According to rev-vdW-DF2, the clean Ru(0001) surface with adsorbed methanol (0.99 intact molecules per nm²) has a shortest O(adsorbate)-Ru(surface) bond length of 2.25 Å.